According to B2GP-PLYP-D3(BJ)//ωB97X-D3(BJ), the gas-phase dissociative ionization e⁻ + Zr(CH2SiMe3)Cl3 → Zr(CH2SiMe3)Cl2 + Cl⁺ + 2 e⁻ (remark: not checked against measurements) has a thermochemical threshold energy at 0 K of 18.07 eV.